Within transition-state theory on HSE06-D3(BJ)//r2SCAN+rVV10, the reaction O-H* + LaCp3 → O-La(C5H5)2* + CpH (LaCp3 = tris(cyclopentadienyl)lanthanum) at a full inhibitor layer of (dimethylamino)trimethylsilane (bound by SiMe3(NMe2) + H* → SiC3H9* + C2H7N; 2.5 per nm²), less one molecule per cell, on a-HfO₂ with a surface OH coverage of 6.7 per nm² (1.19 nm² cell, gas at 10 Pa) (remark: not checked against measurements; one patch of a glass that a learned potential made; with estimated vibrations) is found to have a log10 of the net rate per site in s⁻¹ at 150 °C, ignoring competing reactions of -1.1, a log10 of the net rate per site in s⁻¹ at 250 °C, ignoring competing reactions of 0.5 and a log10 of the net rate per site in s⁻¹ at 350 °C, ignoring competing reactions of 0.1.
Within transition-state theory on rev-vdW-DF2//r2SCAN+rVV10, the reaction Ru(tmm)(CO)3 → Ru(tmm)(CO)2* + CO* (Ru(tmm)(CO)3 = tricarbonyl(trimethylenemethane)ruthenium) at a full inhibitor layer of 1-hexene (bound by BuCHCH2 → C6H11* + ½ H2; 4.4 per nm²) on clean Ru(0001) surface (1.57 nm² cell, gas at 10 Pa) (remark: not checked against measurements; an unconfirmed saddle; the inhibitors move aside, over an unknown barrier; the top may be a constrained point on the way into the layer; with estimated vibrations) is found to have an Arrhenius activation energy referenced to the adsorbed state at 250 °C of 0.73 eV, a log10 k_fwd (k_fwd in s⁻¹, adsorbed reactant) at 250 °C of 5.4, a base-10 logarithm of the reverse rate coefficient in s⁻¹ at 250 °C of 10.7 and a log10 of forward reaction events per site per second at 250 °C, disregarding the reverse reaction of -4.8.
Bis(ethylcyclopentadienyl)ruthenium adsorbed on a full inhibitor layer of (tert-butyl)(dimethylamino)dimethylsilane (bound by SiMe2(tBu)(NMe2) + H* → SiC6H15* + C2H7N; 2.1 per nm²), less one molecule per cell, on a-SiO₂ with a surface OH coverage of 4.1 per nm² (1.45 nm² cell) was studied in transition-state theory on HSE06-D3(BJ)//r2SCAN+rVV10 (remark: not checked against measurements; one patch of a glass that a learned potential made; the slab has a lower form; with estimated vibrations), where its k_B T² d ln k_des/dT for molecular desorption at 250 °C equals 0.87 eV, its log10(k_des/s⁻¹) for molecular desorption at 150 °C equals 7.8, its log10(k_des/s⁻¹) for molecular desorption at 250 °C equals 9.9 and its log10(k_des/s⁻¹) for molecular desorption at 350 °C equals 11.2.
The reaction Mo(MeCp)(CO)2(NO) → O* + C8H7MoNO2* (Mo(MeCp)(CO)2(NO) = dicarbonyl(methylcyclopentadienyl)(nitrosyl)molybdenum) at a full inhibitor layer of butanethiol (bound by BuSH → C4H9S* + ½ H2; 6.1 per nm²) on clean W(110) surface (1.48 nm² cell) was studied in rev-vdW-DF2//r2SCAN+rVV10 (remark: not checked against measurements; a structure isn't fully relaxed; from a constrained structure, not a true saddle; the inhibitors move aside, over an unknown barrier), where its E_TS − E(separated reactants) equals 4.88 eV and its activation barrier from the adsorbed state equals 5.25 eV.
Within transition-state theory on HSE06-D3(BJ)//r2SCAN+rVV10, the reaction O-H* + Ru(tmm)(CO)3 → O-Ru(CO)3(tmm·H)* (Ru(tmm)(CO)3 = tricarbonyl(trimethylenemethane)ruthenium) at a full inhibitor layer of bis(dimethylamino)dimethylsilane (bound by SiMe2(NMe2)2 + H* → SiC4H12N* + C2H7N; 2.0 per nm²), less one molecule per cell, on amorphous MoO₃ with 4.1 × 10¹⁴ OH/cm² (model of Mo native oxide) (1.46 nm² cell, gas at 10 Pa) (remark: not checked against measurements; an unconfirmed saddle; one patch of a glass that a learned potential made; with estimated vibrations) is found to have a log10 of the net rate per site in s⁻¹ at 150 °C, ignoring competing reactions of -6.4, a log10 of the net rate per site in s⁻¹ at 250 °C, ignoring competing reactions of -5.5 and a log10 of the net rate per site in s⁻¹ at 350 °C, ignoring competing reactions of -4.9.
The reaction MoF6 → MoF5* + F* at a full inhibitor layer of acetic acid (bound by AcOH → C2H3O2* + ½ H2; 5.6 per nm²) on pristine TiN(100) (1.78 nm² cell, gas at 10 Pa) was studied in transition-state theory on rev-vdW-DF2//r2SCAN+rVV10 (remark: not checked against measurements; each molecule is taken to wait as the bound ion; from a constrained structure, not a true saddle; its electronic state is in doubt; other bonds change too; the adsorbed precursor is ionized, so this holds only at about one per cell; the inhibitors move aside, over an unknown barrier; the product can fall back, so it assumes a further step that takes 1 s; the top may be a constrained point on the way into the layer; with estimated vibrations), where its log10 of the net rate per site in s⁻¹ at 250 °C, ignoring competing reactions equals -4.9.
Within transition-state theory on optB88-vdW//r2SCAN+rVV10, tricarbonyl(trimethylenemethane)ruthenium adsorbed on a full inhibitor layer of aniline (bound by aniline → C6H6N* + ½ H2; 3.9 per nm²), less one molecule per cell, on clean Cu(100) surface (1.01 nm² cell) (remark: not checked against measurements; with estimated vibrations) is found to have a k_B T² d ln k_des/dT for molecular desorption at 250 °C of 0.72 eV, a log10(k_des/s⁻¹) for molecular desorption at 150 °C of 9.0, a log10(k_des/s⁻¹) for molecular desorption at 250 °C of 10.7 and a log10(k_des/s⁻¹) for molecular desorption at 350 °C of 11.7.
H2 adsorbed on amorphous WO3 with 4.1 OH per nm² (a model of tungsten's native oxide), carrying the product of O-H* + Mo(cht)(CO)3 → O-Mo(CO)3(cht·H)* (1.46 nm² cell) was studied in transition-state theory on r2SCAN+rVV10 (remark: not checked against measurements; one patch of a glass that a learned potential made; the precursor's own reaction is doubtful), where its k_B T² d ln k_des/dT for molecular desorption at 250 °C equals 0.01 eV, its base-10 logarithm of the Arrhenius A factor for non-dissociative desorption in s⁻¹ at 250 °C equals 12.4, its log10(k_des/s⁻¹) for molecular desorption at 150 °C equals 12.3, its log10(k_des/s⁻¹) for molecular desorption at 250 °C equals 12.3, its log10(k_des/s⁻¹) for molecular desorption at 350 °C equals 12.3 and its log10(k_des/s⁻¹) for molecular desorption at 450 °C equals 12.3.
H2 adsorbed on Si(100)-(2×1), with one H on each dimer atom, carrying the product of Mo(C6H6)2 → Mo(C6H6)* + C6H6 (1.18 nm² cell, gas at 10 Pa) was studied in transition-state theory on r2SCAN+rVV10 (remark: not checked against measurements; a bond of the adsorbed molecule is much longer than in the gas; the precursor's own reaction is doubtful), where its log10 of the equilibrium fractional coverage of the molecular (non-dissociated) precursor state at 250 °C, ignoring its reactions equals -3.7.